DFT results

formula  system  functional  remark  Bader charge of Ru (ground state) [e]  Bader charge of Ru (with the core hole, counting its charge) [e]
clean Ru(0001) surface  surface Ru atom (bonded to H and 9 Ru; level with the adsorbate-free surface's top heavy atom) beside reacted Hf(MeCp)2Me(OMe) (split into C13H17HfO (on Ru) and CH3 (on Ru)), adsorption density 0.63 nm⁻²  r2SCAN on r2SCAN+rVV10 geometries  other products may be lower  0.01  -0.26